Calculated properties

HSE predicts that a substitutional In atom (In_Si) in Si-I (charge 0, spin 1/2, about Cs symmetry, nucleus: Si with 4 Si at 2.34 to 2.36 Å, 6.16 Å from the atom with the most spin) (remark: the cell is far too small for this state) has a net spin within the atom's Voronoi cell of 0.019 electrons, a net p-electron spin within the atom's projector augmented-wave sphere of 0.009 electrons and an atomic d spin population ρd (PAW sphere) of 0.001 electrons.